Calculated properties

* AuInNi₂ (P4/mmm), neutral In-on-Au antisite (In_Au), relative to the pure elements, supercell of 32 atoms: PBEsol formation energy 0.18 eV
* C₃Hf₄Sb (P6₃/mmc), neutral C monovacancy (V_C) (site 1 of 2), relative to the pure elements, supercell of 48 atoms: PET-OMAD-S (machine-learned potential) formation energy 1.89 eV
* FeGeMn (P6̄2m), neutral Ge monovacancy (V_Ge) (next to 6 Fe and 3 Mn), relative to the pure elements, supercell of 27 atoms: HSE06 (remark: doubtful: it includes the strain energy of another functional's geometry) formation energy -0.38 eV
* V6Mo5Ir (Immm), neutral V vacancy (8-fold site), 24-atom cell, from the pure elements: PBEsol formation energy 3.76 eV
* Ir₇Ru (Fm3̄m), neutral Ru-on-Ir antisite (Ru_Ir) (next to 12 Ir), 32-atom supercell, Ir-rich conditions: r2SCAN formation energy -0.08 eV
* As₃GeRh₆Sr (P6̄m2), neutral As-on-Rh antisite (As_Rh) (12-fold site), relative to the pure elements, supercell of 33 atoms: MACE-MPA-0 (machine-learned potential) formation energy 1.86 eV
* Al₃PtRu₄Ti₂ (R3m), neutral Ru monovacancy (V_Ru) (site 2 of 4), relative to the pure elements, supercell of 30 atoms: HSE06 (remark: doubtful: it includes the strain energy of another functional's geometry) formation energy 3.31 eV
* LaNi2GeN (C2/c), neutral Ni vacancy, 30-atom cell, from the pure elements: PBEsol formation energy 1.57 eV
* Mg₂Pt₉Zr (P4/mmm), neutral Mg monovacancy (V_Mg), relative to the pure elements, supercell of 24 atoms: PBEsol formation energy 3.54 eV
* ZrTa3Nb4 (P4/mmm), neutral Ta vacancy (site 2 of 3), 32-atom cell, from the pure elements: BEEF-vdW (remark: doubtful: it includes the strain energy of another functional's geometry) formation energy 2.62 eV
* Ni₃Ta (P6₃/mmc), neutral Ni monovacancy (V_Ni), 24-atom supercell, Ni-rich conditions: r2SCAN+rVV10 formation energy 2.06 eV
* N₂ScY (R3m), neutral N interstitial (Nᵢ), relative to the pure elements, supercell of 48 atoms: HSE06 (remark: doubtful: it includes the strain energy of another functional's geometry) formation energy 2.93 eV